Simulation summary

HISS predicts that ordered Hf0.75Zr0.25GeSb (space group I4mm, No. 107) has an electronic DOS in a window of about ±0.4 eV centered on the Fermi energy of 0.262 states/eV per atom.